DFT results

r2SCAN+rVV10 predicts that the Mo2 cluster on a (101)-oriented α-cristobalite SiO₂ substrate with a surface density of 4.9 Si-H/nm² (remark: this method missed its lab check; reactions weren't searched for, so a lower one may exist) has an energy of the configuration with broken surface bonds relative to the lowest-energy intact one of -1.80 eV. r2SCAN+rVV10 predicts that In4 cluster adsorbed on Si(111) with 1 ML H (H to top Si atom ratio of 1:1) (remark: this method missed its lab check; reactions weren't searched for, so a lower one may exist) has an energy of the configuration with broken surface bonds relative to the lowest-energy intact one of -0.39 eV.